DFT results

According to rev-vdW-DF2, CH3C(CH3)O adsorbed on Mo(110) has a shortest C-Mo distance (adsorbate C, surface Mo) of 2.19 Å, a shortest O-Mo distance (adsorbate O, surface Mo) of 2.14 Å, a longest C–C bond in the adsorbed species of 1.51 Å and a C–O bond distance in the adsorbate of 1.47 Å.

At the rev-vdW-DF2 level, Mo/N-terminated β-Mo2N(001) with adsorbed CH3C shows a shortest C-Mo distance (adsorbate C, surface Mo) of 2.17 Å, a shortest H-Mo distance (adsorbate H, surface Mo) of 2.06 Å, a length of the C–C bond in the adsorbed state of 1.51 Å and a length of the longest C-H bond within the adsorbed species of 1.17 Å.

According to rev-vdW-DF2, CH3C(CH2)CH2* on Si-terminated Mo3Si(110) has a shortest C-Mo distance (adsorbate C, surface Mo) of 2.59 Å, a shortest C-Si distance (adsorbate C, surface Si) of 1.95 Å and a longest C–C bond in the adsorbed species of 1.50 Å.

According to rev-vdW-DF2, CH3CHCH* on Si-terminated Mo5Si3(110) has a shortest C-Mo distance (adsorbate C, surface Mo) of 2.12 Å, a C–H bond distance in the adsorbate of 1.10 Å and a longest C–C bond in the adsorbed species of 1.50 Å.